Simulation summary

r2SCAN meta-GGA predicts that a Zn atom (bonded to 4 O; 3.44 Å from the defect) at interstitial H (charge -1; as H on metal; nearest metals In at 1.9 Å, In at 2.0 Å, In at 2.9 Å, Zn at 3.1 Å and Zn at 3.4 Å) in amorphous In-Zn oxide (In:Zn = 5:1) (remark: such values missed their lab check; a learned potential made the glass; usually not the lowest form at this charge) has a ⁶⁷Zn quadrupole coupling C_Q (eQV_zz/h) of -21.1 MHz and an electric-field-gradient (EFG) asymmetry η of 0.27.

HSE06 on r2SCAN geometries gives a Zn atom (bonded to 4 O; 3.80 Å from the defect) at an O vacancy with one H 3.5 Å away (charge -1; as H on metal; the missing O was bonded to 1 In and 2 Ga; the metals nearest to the vacant site are In at 1.5 Å, Ga at 1.7 Å, In at 2.6 Å, Ga at 2.9 Å and Ga at 3.2 Å) in amorphous In-Ga-Zn oxide (In:Ga:Zn = 1:2:1) (remark: such values missed their lab check; a learned potential made the glass; metals trap two of the electrons, and in HSE06 such forms are almost never as stable as charge +1) a ⁶⁷Zn quadrupole coupling C_Q (eQV_zz/h) of -13.5 MHz.

r2SCAN meta-GGA predicts that a Zn atom (bonded to 4 O; 2.89 Å from the defect) at an O vacancy holding two H (charge +2; as one H on metal and a hydroxyl; the missing O was bonded to 2 Ga and 1 Zn; nearest metals Ga at 1.9 Å, Ga at 1.9 Å, Ga at 2.9 Å, Zn at 3.0 Å and Zn at 3.3 Å) in amorphous oxide of Ga and Zn in the atomic ratio 1:2 (remark: such values missed their lab check; a learned potential made the glass) has a ⁶⁷Zn quadrupole coupling C_Q (eQV_zz/h) of 23.6 MHz and an electric-field-gradient (EFG) asymmetry η of 0.53.

HSE06 on r2SCAN geometries predicts that a Zn atom (bonded to 5 O; to 4 O without the defect; 3.73 Å from the defect) at an O vacancy holding two H (charge 0; as two H on metals; the missing O was bonded to 1 Ga and 3 Zn; nearest metals Ga at 1.6 Å, Zn at 2.1 Å, Zn at 2.2 Å, Zn at 3.0 Å and Zn at 3.5 Å) in amorphous oxide of Ga and Zn in the atomic ratio 1:5 (remark: such values missed their lab check; a learned potential made the glass; includes a lasting rearrangement of the glass) has a ⁶⁷Zn quadrupole coupling C_Q (eQV_zz/h) of 15.5 MHz.